With transition-state theory on r2SCAN+rVV10, we obtain for H2O adsorbed on a full inhibitor layer of acetylacetone (enol) (bound by Hacac → C5H7O2* + ½ H2; 2.7 per nm²) on pristine W(110) (surface cell area 1.48 nm², p = 10 Pa) (remark: this method missed its lab check on layers' densities and losses) a lg θeq for molecular adsorption at 250 °C, with no reactions considered of -9.0.
Calculations on (2,4-dimethylpentadienyl)(ethylcyclopentadienyl)ruthenium adsorbed on a full inhibitor layer of butanal (bound by butanal → C4H7O* + ½ H2; 3.8 per nm²) on pristine Ru(0001) (surface cell area 1.57 nm², p = 10 Pa) with transition-state theory on optB88-vdW//r2SCAN+rVV10 (remark: not checked against measurements; with estimated vibrations) yield a lg θeq for molecular adsorption at 250 °C, with no reactions considered of -7.6.
Calculations on MoO2Cl2 adsorbed on a full inhibitor layer of (dimethylamino)trimethylsilane (bound by SiMe3(NMe2) + H* → SiC3H9* + C2H7N; 0.7 per nm²) on methylated a-SiO₂ representing SiOCH, with surface densities of 2.8 nm⁻² for Si-CH₃ and 1.4 nm⁻² for OH (surface cell area 1.45 nm², p = 10 Pa) with transition-state theory on HSE06-D3(BJ)//r2SCAN+rVV10 (remark: not checked against measurements; one patch of a glass that a learned potential made; the slab may have a lower form; with estimated vibrations) yield a lg θeq for molecular adsorption at 400 °C, with no reactions considered of -8.4.
With transition-state theory on HSE06-D3(BJ)//r2SCAN+rVV10, we obtain for bis(ethylbenzene)molybdenum adsorbed on a full inhibitor layer of ethanol (bound by EtOH + OH* → C2H5O* + H2O; 5.4 per nm²), less one molecule per cell, on a-Al₂O₃ with an OH site density of 7.2 sites/nm² (surface cell area 1.11 nm², p = 10 Pa) (remark: not checked against measurements; crowded by its periodic images; one patch of a glass that a learned potential made; the slab has a lower form; with estimated vibrations) a lg θeq for molecular adsorption at 250 °C, with no reactions considered of -5.8.
With transition-state theory on r2SCAN+rVV10, we obtain for bis(2,4-dimethylpentadienyl)ruthenium adsorbed on non-crystalline Si₃N₄ with 4.3 surface NH₂ and 4.3 surface NH per square nanometer (surface cell area 1.16 nm², p = 10 Pa) (remark: not checked against measurements; one patch of a glass that a learned potential made; the slab has a lower form) a lg θeq for molecular adsorption at 250 °C, with no reactions considered of -6.1.